DFT results

cleavage of SiF4* into SiF3* and F* on CsCl-structured RuSi(110) with Ru/Si termination and 3.1 preadsorbed Cl per nm², in-plane cell area 0.97 nm² by optB88-vdW//rev-vdW-DF2 (remark: not checked against measurements) → reaction energy for separately adsorbed reactants and products -0.46 eV
the reaction CH3NH2* → CH2NH2* + H* on Al-terminated NiAl(100) by optB88-vdW//rev-vdW-DF2 (remark: not checked against measurements) → reaction energy for separately adsorbed reactants and products -0.64 eV
H elimination from adsorbed cyclo[CH(CH2CH3)CH2CH2CH2CH2] to adsorbed cyclo[C(CH2CH3)CH2CH2CH2CH2] plus adsorbed H on the Al-terminated Ni2Al3(10-11) surface by optB88-vdW//rev-vdW-DF2 (remark: not checked against measurements) → reaction energy for separately adsorbed reactants and products -0.27 eV
cyclo[C(CHO)CHCHCHCH](ads) + O(ads) → cyclo[C(CO)CHCHCHCH](ads) + OH(ads) on Ir(100) by RPBE//rev-vdW-DF2 (remark: not checked against measurements) → reaction energy for separately adsorbed reactants and products -0.44 eV
AlI4(a) → AlI3(a) + I(a) on the Al-terminated (110) face of Al3Ti by r2SCAN+rVV10//rev-vdW-DF2 (remark: this method puts whole depositions too far uphill; a pose with a barely broken bond is lower) → reaction energy for separately adsorbed reactants and products -1.12 eV
hydroxylated monoclinic HfO2(-111) with 2.3 terminal and 2.3 bridging OH/nm², reaction O-H* + Mn(EtCp)2 → O-Mn(EtCp)* + EtCpH (first ligand exchange), A = 1.31 nm² per surface cell by RPBE//r2SCAN+rVV10 (remark: not checked against measurements; the gas's spin state is unsure) → reaction energy after desorption of the gaseous product, relative to the separated reactants -0.21 eV, reaction energy ΔE, separated reactants → separated products, at the most favorable site found -0.12 eV, ΔE_rxn from the separated reactants to the adsorbed products, prior to desorption 0.86 eV
reaction Al(acac)* → Al* + acac* on Al/Cu-terminated θ-CuAl2(101), acac: acetylacetonate by RPBE//rev-vdW-DF2 (remark: this method puts whole depositions too far uphill) → reaction energy for separately adsorbed reactants and products -0.15 eV
SiH2I2* dissociating to SiH2I* + I* on Co/Si-terminated CoSi(100) at 0.6 iPr-dad/nm², 1.56 nm² cell, iPr-dad: 1,4-diisopropyl-1,4-diazabutadiene by r2SCAN+rVV10//rev-vdW-DF2 (remark: not checked against measurements; an adsorbed state may be short-lived; it may split as it lands; the energy of spin polarization is rev-vdW-DF2's; the slab's lower magnetic state isn't used) → reaction energy for separately adsorbed reactants and products -0.82 eV
elementary step CH3CH2OH* → CH3CHOH* + H* on the Ru(0001) surface precovered by 3.1 Me-amd nm⁻², 1.59 nm² cell, Me-amd: N,N'-dimethylacetamidinate by optB88-vdW//rev-vdW-DF2 (remark: not checked against measurements) → reaction energy for separately adsorbed reactants and products 0.44 eV
reaction Al(Me-amd)Cl2* → Al(Me-amd)Cl* + Cl* on Al/Cu-terminated η2-CuAl(001) (axes b < c < a), Me-amd: N,N'-dimethylacetamidinate by optB88-vdW//rev-vdW-DF2 (remark: this method puts whole depositions too far uphill) → reaction energy for separately adsorbed reactants and products -0.63 eV
dissociation of adsorbed SiH3CH3 into adsorbed CH3 and SiH3 on the Ni/Si-terminated NiSi(111) surface bearing 1.9 acetylacetonate (acac) per nm², 1.54 nm² cell, acac: acetylacetonate by RPBE//rev-vdW-DF2 (remark: not checked against measurements) → reaction energy for separately adsorbed reactants and products -0.78 eV
hydrogen-passivated Si(100)-2×1 surface with one hydrogen atom on each dimer atom, etch step (*Si)2(*SiH)CH + H(g) → (*Si)(*SiH)CH2 + *Si• (H• breaking the C-Si back bond, from the C side; C in place of the reacting Si atom), simulation cell of 1.18 nm² by rev-vdW-DF2//r2SCAN+rVV10 (remark: not checked against measurements) → reaction energy ΔE_r (product relative to isolated reactants) -1.58 eV
otherwise hydrogen-covered germanium (001)-(2×1) surface, reaction BCl2* + H* → BCl* + HCl(g) (elimination from an adsorbed fragment; the group's Cl leaves with the other site's H, and its B atom bonds to that site) at neighbouring atoms of two dimers in one row (Ge-BCl2 and Ge-H), A = 2.56 nm² per surface cell by r2SCAN+rVV10 (remark: not checked against measurements) → reaction energy ΔE_r to the isolated products 2.25 eV, reaction energy to the adsorbed products, before desorption 2.03 eV, ΔE_des of the gaseous product 0.22 eV
amorphous GeO2, reaction Ge-O + HCl → Ge-Cl + H-O of one molecule with one Ge-O bond, mean over 3 typical bonds by r2SCAN on r2SCAN+rVV10 geometries (remark: the same calculation in r2SCAN+rVV10 missed its lab check on reaction energies; a learned potential made the glass; at some sites the attacked bond doesn't fully break) → energy of reaction from the separated gas molecule and glass, negative when energetically favored 0.67 eV
breakdown of CH3NH2 already adsorbed on platinum (111) into CH3* and NH2* by rev-vdW-DF2 (remark: not checked against measurements) → reaction energy for separately adsorbed reactants and products 0.41 eV
OH-terminated anatase TiO2(001) with 4.7 terminal OH groups per nm², reaction O-Ti(NMe2)3* + OH → O-Ti(NMe2)2(OH)* + NMe2 (ligand's substitution by a radical; following O-H* + Ti(NMe2)4 → O-Ti(NMe2)3* + HNMe2; the grafted Ti is bonded to one O of the surface), A = 1.28 nm² per surface cell by r2SCAN+rVV10 (remark: not checked against measurements; the starting surface has a lower form) → reaction energy after desorption of the gaseous product, relative to the separated reactants -1.65 eV
dissociation of adsorbed HI into adsorbed H and I on Rh(111) with 3.0 preadsorbed CH2CHCH2 per nm², in-plane cell area 1.01 nm² by RPBE//rev-vdW-DF2 (remark: not checked against measurements; an adsorbed state may be short-lived) → reaction energy for separately adsorbed reactants and products -1.86 eV
α-cristobalite SiO2(101) with 4.9 single silanols per nm², reaction O-InMe2* + H2O2 → O-InMe(OMe)* + H2O (oxidant's insertion; following O-H* + InMe3 → O-InMe2* + CH4; the grafted In is bonded to one O and one OH of the surface), 1.63 nm² cell by rev-vdW-DF2//r2SCAN+rVV10 (remark: not checked against measurements; other bonds change too) → ΔE from infinitely separated reactants to infinitely separated products -2.64 eV, energy of the adsorbed products relative to the separated reactants, prior to desorption -3.14 eV, energy required to desorb the gaseous product 0.50 eV
reaction cyclo[CH(SiI3)CHCHCHCH]* → (Cp)* + SiI3* on Co/Si-terminated CoSi2(110) by rev-vdW-DF2 (remark: not checked against measurements) → reaction energy for separately adsorbed reactants and products -1.08 eV
(NH2 + H)/AlN(10-10) at a coverage of one NH2 on each surface Al and one H on each surface N, reaction N-AlMeCl* + N → N-AlCl(CH2)* + NH (hydrogen abstraction by a radical; following N-H* + AlMe2Cl → N-AlMeCl* + CH4; the grafted Al is bonded to one N and one NH2 of the surface), in-plane supercell area of 0.93 nm² by HSE06-D3(BJ)//r2SCAN+rVV10 (remark: not checked against measurements) → ΔE from infinitely separated reactants to infinitely separated products 0.74 eV
SiOCN glass (H atomic fraction 11%, model stoichiometry Si40O40N18C10H14), reaction Si-O + HBr → Si-Br + H-O of one molecule with one Si-O bond, one typical bond, r = 1.62 Å, θ(Si–O–Si) = 120°, nearest neighbors of attacked Si: 3 O and 1 N, of leaving O: 2 Si by r2SCAN+rVV10 (remark: this method missed its lab check on reaction energies; the glass is a bond-switching model; the attacked bond doesn't fully break) → energy of reaction from the separated gas molecule and glass, negative when energetically favored 1.57 eV
reaction cyclo[C(CH2)CCHCHCH]* → cyclo[C(CH)CCHCHCH]* + H* on Si-terminated ZrSi2(021) (axes c < a < b) by rev-vdW-DF2 (remark: not checked against measurements) → reaction energy for separately adsorbed reactants and products -0.24 eV
reaction Si2H6* + Cl* → SiH3SiH2* + HCl* on Si-terminated IrSi(011) (axes b < a < c) precovered with 8.9 Cl per nm², in-plane cell area 1.57 nm² by RPBE//rev-vdW-DF2 (remark: not checked against measurements) → reaction energy for separately adsorbed reactants and products -0.50 eV
a-Si:H with 10 at.% H (H12Si108 model), reaction Si-H + NH3 → Si-NH2 + H2 of one molecule with one Si-H bond, single 1.5 Å Si–H bond, a low-TS choice, attacked Si with r(Si–H) = 1.50 Å and r(Si–Si) = 2.32, 2.36, 2.37 Å, leaving H linked to 1 Si by PBE0-D3(BJ) on r2SCAN+rVV10 geometries (remark: the same calculation in r2SCAN+rVV10 missed its lab check on reaction energies; a learned potential made the glass; some cells of the glass have a lower form) → net reaction energy (zero at infinitely separated molecule and glass, byproduct evolved as free gas, exothermic negative) -0.26 eV
the reaction CH3NCCH* → CH3N* + CHC* on Sc/Si-terminated ScSi(010) (axes c < a < b) by RPBE//rev-vdW-DF2 (remark: not checked against measurements) → reaction energy for separately adsorbed reactants and products 0.96 eV
the reaction Si2H6* + Br* → SiH3SiH2* + HBr* on Mo/Si-terminated tetragonal MoSi2(110) by RPBE//rev-vdW-DF2 (remark: not checked against measurements; an adsorbate has partly split) → reaction energy for separately adsorbed reactants and products 1.00 eV
bare TiN(100), reaction SiH3* → SiH2* + H* (further dissociation; following SiH3(NiPr2) → SiH3* + NiPr2*; the grafted Si is bonded to no atom of the surface), 1.16 nm² cell by RPBE//r2SCAN+rVV10 (remark: not checked against measurements) → ΔE_rxn 0.72 eV
reaction step from WF6* and SiH3* to WF5* and SiH3F* on the W(110) facet by RPBE//rev-vdW-DF2 (remark: this method puts whole depositions too far uphill; an adsorbed state has a lower form, perhaps behind a barrier) → reaction energy for separately adsorbed reactants and products -1.92 eV
3C-SiC(001) (2×1), H-covered apart from the site, reaction C2H4(g) → C2H4* (addition to dangling bonds; one C atom bonds to each site) at the two atoms of one dimer (bare Si and bare Si), A = 1.52 nm² per surface cell by rev-vdW-DF2//r2SCAN+rVV10 (remark: not checked against measurements) → ΔE_rxn from the separated reactants to the product -2.56 eV
reaction cyclo[C(CH3)(SiI2)CHCHCHCH]* → cyclo[C(CH3)(SiI)CHCHCHCH]* + I* on Si-terminated HfSi(210) (axes b < c < a) by r2SCAN+rVV10//rev-vdW-DF2 (remark: not checked against measurements) → reaction energy for separately adsorbed reactants and products -0.32 eV
Ta3N5 glass, reaction Ta-N + HCl → Ta-Cl + H-N of one molecule with one Ta-N bond, attack on the Ta of an TaN5 unit at one 1.97 Å bond chosen for a low saddle point, leaving N shared by 3 Ta at 100° and 135° to that bond by PBE0-D3(BJ) on r2SCAN+rVV10 geometries (remark: the same calculation in r2SCAN+rVV10 missed its lab check on reaction energies; a learned potential made the glass; other bonds change too; the search is unsure in glasses with a metal; the molecule falls apart with no barrier; the attacked bond doesn't fully break) → energy of reaction from the separated gas molecule and glass, negative when energetically favored -0.34 eV
hydroxylated cubic bixbyite In2O3(111) with 3.4 bridging OH groups per nm², reaction OH* + H2S → SH* + H2O (surface group's replacement), A = 1.78 nm² per surface cell by ωB97M-V//r2SCAN+rVV10 (remark: not checked against measurements; the product isn't quite the equation's) → reaction energy after desorption of the gaseous product, relative to the separated reactants -0.58 eV, ΔE_rxn from the separated reactants to the adsorbed products, prior to desorption -0.98 eV, ΔE_des of the gaseous product 0.40 eV